HSE06 gives W on an outer site of N in free-standing monolayer WSi2N4 (remark: such sites, shapes and spins missed their lab check) a net spin moment (charge 0) of 3 μB and a net spin moment (charge -1) of 2 μB.
HSE06 gives interstitial H near the pseudomorphic Al0.25Ga0.75N/GaN(0001) interface (5.2 Å into the Al0.25Ga0.75N from interface 2, the N face, (000-1), of GaN against Al0.25Ga0.75N, bonded to 1 Ga + 1 N at charge +1, bonded to 3 Ga at charge -1) (remark: one site in one model) a net spin moment (charge state +1) of 0.00 μB, a length of the H atom's shortest bond, to N (charge state +1) of 1.005 Å and an intrinsic atomic orbital (IAO) charge of the H atom (charge state +1) of 0.24 e.
HSE06 predicts that V_Ga decorated with H near the a-SiO2/a-InGaZnO4 interface (2.6 angstroms inside the InGaZnO4 (amorphous) from interface 1) (remark: one site in one model) has a net spin moment (charge state -1) of 1 μB, a length of the H atom's shortest bond, to O (charge state -1) of 1.026 Å, an intrinsic atomic orbital (IAO) charge of the H atom (charge state -1) of 0.36 e and a largest Hirshfeld spin of one atom, on O (charge state -1) of 0.69 μB.
HSE06 predicts that O vacancy with 2 added F atoms near the amorphous HfO2/amorphous InGa3Zn2O8 interface (0.1 angstroms inside the HfO2 (amorphous) from interface 2) (remark: one site in one model) has a net spin moment (charge state +2) of 0.00 μB.
HSE06 predicts that Ge_Se defect in a free-standing 1T-PtSe2 monolayer (remark: such sites, shapes and spins missed their lab check) has a net spin moment (charge -1) of 1 μB, a distance from the Ge atom to its nearest neighbour, Pt (charge -1) of 2.45 Å, a Bader charge of the Ge atom (charge -1) of 0.76 e, a net spin moment (charge -2) of 0.0 μB, a distance from the Ge atom to its nearest neighbour, Pt (charge -2) of 2.53 Å and a Bader charge of the Ge atom (charge -2) of 0.66 e.
HSE06 predicts that the O adatom on freestanding monolayer 2H-WSe2 under 2% biaxial tensile strain (remark: the same atoms are lower as another defect; such sites, shapes and spins missed their lab check) has a net spin moment (charge 0) of 0.0 μB, a distance from the O atom to its nearest neighbour, Se (charge 0) of 1.64 Å, a height of the O atom above the sheet's outer atomic plane (charge 0) of 1.50 Å and a Bader charge of the O atom (charge 0) of -1.00 e.
HSE06 predicts that a C dangling bond with three Si neighbors and an added F atom near the polar 4H-SiC/SiO2 interface (interface 2 (SiO2 on the carbon face, (000-1), of 4H-SiC), 0.9 Å into the 4H-SiC) (remark: one site in one model) has a net spin moment (charge state 0) of 0.00 μB, a length of the F atom's shortest bond, to C (charge state 0) of 1.423 Å and an intrinsic atomic orbital (IAO) charge of the F atom (charge state 0) of -0.31 e.
HSE06 predicts that Ti substituting for W in free-standing monolayer 2H-WS2 (remark: the spin is unsure; such sites, shapes and spins missed their lab check) has a net spin moment (charge +1) of 1 μB.